{"compound": "amorphous In-Zn oxide (In:Zn = 1:5)", "system": "Zn atom (bonded to 4 O; 3.59 Å from the defect) at interstitial H (charge +1; as a hydroxyl; nearest metals Zn at 2.2 Å, Zn at 2.4 Å, Zn at 2.5 Å, Zn at 2.6 Å and Zn at 3.0 Å)", "method": "LAK on r²SCAN geometries", "remark": "such values missed their lab check; a learned potential made the glass; includes a lasting rearrangement of the glass", "quadrupole coupling C_Q of ⁶⁷Zn [MHz]": -22.8}
{"compound": "amorphous In-Zn oxide (In:Zn = 1:2)", "system": "Zn atom (bonded to 4 O; 3.97 Å from the defect) at an O vacancy holding one H (charge +1; as H on metal; the missing O was bonded to 4 Zn; nearest metals Zn at 1.9 Å, Zn at 1.9 Å, Zn at 2.4 Å, Zn at 3.1 Å and Zn at 3.2 Å)", "method": "LAK on r²SCAN geometries", "remark": "such values missed their lab check; a learned potential made the glass", "quadrupole coupling C_Q of ⁶⁷Zn [MHz]": 25.4}
{"compound": "amorphous Ga-Zn-O with Ga:Zn = 1:2", "system": "Zn atom (bonded to 3 O; to 4 O without the defect; 2.37 Å from the defect) at an O vacancy (charge +2; the missing O was bonded to 1 Ga and 3 Zn; nearest metals Ga at 2.1 Å, Zn at 2.4 Å, Zn at 2.4 Å, Zn at 2.6 Å and Zn at 3.3 Å)", "method": "HSE06 on r²SCAN geometries", "remark": "such values missed their lab check; a learned potential made the glass; includes a lasting rearrangement of the glass", "quadrupole coupling C_Q of ⁶⁷Zn [MHz]": 60.5}
{"compound": "amorphous Ga-Zn oxide (Ga:Zn = 1:5)", "system": "Zn atom (bonded to 5 O at 1.94 to 2.32 Å), defect-free, quenched sample 3", "method": "r2SCAN", "remark": "such values missed their lab check; a learned potential made the glass", "quadrupole coupling C_Q of ⁶⁷Zn [MHz]": -20.2, "field-gradient asymmetry η": 0.00}
{"compound": "amorphous In-Zn-O with In:Zn = 1:3", "system": "Zn atom (neighbours O at 1.90, 2.01 and 2.05 Å; H at 1.62 Å; nearest metal Zn at 2.97 Å; 1.62 Å from the defect) at an O vacancy holding one H (charge -1; as H on metal; the missing O was bonded to 2 In and 1 Zn; nearest metals Zn at 1.9 Å, In at 2.1 Å, In at 2.2 Å, Zn at 2.6 Å and Zn at 2.9 Å)", "method": "HSE06 on r²SCAN geometries", "remark": "such values missed their lab check; a learned potential made the glass; it may ionize in a larger cell; metals trap two of the electrons, and in HSE06 such forms are almost never as stable as charge +1", "quadrupole coupling C_Q of ⁶⁷Zn [MHz]": -25.1, "field-gradient asymmetry η": 0.15}
{"compound": "amorphous In-Zn-O with In:Zn = 1:1", "system": "Zn atom (bonded to 4 O; 3.37 Å from the defect) at interstitial H (charge -1; as a hydroxyl; nearest metals Zn at 2.4 Å, Zn at 2.5 Å, Zn at 2.6 Å, Zn at 2.8 Å and In at 3.3 Å)", "method": "r2SCAN", "remark": "such values missed their lab check; a learned potential made the glass; it may ionize in a larger cell; metals trap two of the electrons, and in HSE06 such forms are almost never as stable as charge +1", "quadrupole coupling C_Q of ⁶⁷Zn [MHz]": 19.1, "field-gradient asymmetry η": 0.76}
{"compound": "a-InGaZnO (In:Ga:Zn = 2:1:3)", "system": "Zn atom (bonded to 4 O; 2.70 Å from the defect) at an O vacancy holding two H (charge 0; as two H on metals; the missing O was bonded to 3 In and 1 Zn; nearest metals In at 2.0 Å, In at 2.1 Å, Zn at 2.5 Å, In at 2.6 Å and Zn at 3.2 Å)", "method": "HSE06 on r²SCAN geometries", "remark": "such values missed their lab check; a learned potential made the glass; the sign means little, as η is near 1", "quadrupole coupling C_Q of ⁶⁷Zn [MHz]": 21.7}
{"compound": "amorphous In-Ga-Zn oxide (In:Ga:Zn = 1:3:6)", "system": "Zn atom (bonded to 4 O; 2.89 Å from the defect) at an O vacancy (charge +2; the missing O was bonded to 1 In, 1 Ga and 2 Zn; nearest metals Ga at 2.2 Å, Zn at 2.2 Å, Zn at 2.3 Å, In at 2.5 Å and Zn at 2.9 Å)", "method": "LAK on r²SCAN geometries", "remark": "such values missed their lab check; a learned potential made the glass", "quadrupole coupling C_Q of ⁶⁷Zn [MHz]": -22.7}
{"compound": "amorphous In-Ga-Zn oxide (In:Ga:Zn = 2:3:1)", "system": "Zn atom (bonded to 4 O; 3.91 Å from the defect) at an O vacancy (charge 0; the missing O was bonded to 1 In and 2 Ga; nearest metals Ga at 1.7 Å, Ga at 1.8 Å, In at 2.6 Å, In at 3.2 Å and Zn at 3.5 Å)", "method": "r2SCAN", "remark": "such values missed their lab check; a learned potential made the glass", "quadrupole coupling C_Q of ⁶⁷Zn [MHz]": 37.8, "field-gradient asymmetry η": 0.67}
{"compound": "amorphous In-Ga-Zn oxide (In:Ga:Zn = 1:4:1)", "system": "Zn atom (bonded to 3 O; to 4 O without the defect; 1.80 Å from the defect) at an O vacancy (charge 0; the missing O was bonded to 1 In, 2 Ga and 1 Zn; nearest metals Ga at 1.5 Å, Zn at 1.8 Å, In at 2.3 Å, Ga at 2.8 Å and Zn at 3.1 Å)", "method": "HSE06 on r²SCAN geometries", "remark": "such values missed their lab check; a learned potential made the glass", "quadrupole coupling C_Q of ⁶⁷Zn [MHz]": -11.4}
{"compound": "a-InGaZnO (In:Ga:Zn = 3:1:1)", "system": "Zn atom (bonded to 4 O at 1.96 to 1.98 Å), no defects, quench #5", "method": "HSE06 on r²SCAN geometries", "remark": "such values missed their lab check; a learned potential made the glass", "quadrupole coupling C_Q of ⁶⁷Zn [MHz]": 16.9}
{"compound": "amorphous Ga-Zn oxide (Ga:Zn = 2:1)", "system": "Zn atom (bonded to 4 O at 1.91 to 2.13 Å), defect-free, quenched sample 6", "method": "HSE06 on r²SCAN geometries", "remark": "such values missed their lab check; a learned potential made the glass; the sign means little, as η is near 1", "quadrupole coupling C_Q of ⁶⁷Zn [MHz]": -34.0}
{"compound": "InGaZnO4 (amorphous, low density, 4.75 g/cm³)", "system": "Zn atom (bonded to 4 O; 3.68 Å from the defect) at an O vacancy (charge +2; the missing O was bonded to 2 Ga and 2 Zn; nearest metals Ga at 1.7 Å, Zn at 2.1 Å, Ga at 2.5 Å, Zn at 2.7 Å and Ga at 3.1 Å)", "method": "r2SCAN", "remark": "such values missed their lab check; a learned potential made the glass; includes a lasting rearrangement of the glass; the sign means little, as η is near 1", "quadrupole coupling C_Q of ⁶⁷Zn [MHz]": 15.6, "field-gradient asymmetry η": 0.92}
{"compound": "amorphous In-Zn-O with In:Zn = 2:1", "system": "Zn atom (bonded to 4 O; 2.60 Å from the defect) at interstitial H (charge -1; as a hydroxyl; nearest metals Zn at 2.4 Å, Zn at 2.6 Å, In at 2.7 Å, In at 2.8 Å and In at 2.8 Å)", "method": "HSE06 on r²SCAN geometries", "remark": "such values missed their lab check; a learned potential made the glass; it may ionize in a larger cell; metals trap two of the electrons, and in HSE06 such forms are almost never as stable as charge +1", "quadrupole coupling C_Q of ⁶⁷Zn [MHz]": -23.0}
{"compound": "a-InGaZnO (In:Ga:Zn = 5:1:6)", "system": "Zn atom (bonded to 4 O at 1.94 to 1.99 Å) (the lower in coupling of 2 such), no defects, quench #7", "method": "r2SCAN", "remark": "such values missed their lab check; a learned potential made the glass", "quadrupole coupling C_Q of ⁶⁷Zn [MHz]": 13.2, "field-gradient asymmetry η": 0.33}
{"compound": "amorphous In-Zn-O with In:Zn = 5:1", "system": "Zn atom (bonded to 4 O; 2.97 Å from the defect) at an O vacancy holding two H (charge 0; as two H on metals; the missing O was bonded to 2 In and 1 Zn; nearest metals Zn at 2.0 Å, In at 2.2 Å, In at 2.5 Å, Zn at 2.7 Å and In at 3.5 Å)", "method": "LAK on r²SCAN geometries", "remark": "such values missed their lab check; a learned potential made the glass; includes a lasting rearrangement of the glass", "quadrupole coupling C_Q of ⁶⁷Zn [MHz]": -20.9}